Simulation summary

1. tetragonal GeSi₅ (space group I4̄m2), neutral V_Si (site 3 of 3), supercell size: 30 atoms, chemical potential limit: Ge-rich: DFT (PBEsol) energy of formation 3.24 eV
2. trigonal SnPtSe₄ (space group P3̄m1), Cl_Se (next to 3 Sn), substituted fraction x = 1/16: PBE+D3(BJ) cell length a 3.812 angstrom, c 10.87 angstrom, average distance from the impurity site to the 3 nearest atoms 2.799 angstrom, relative change in mean atomic volume 1.203 %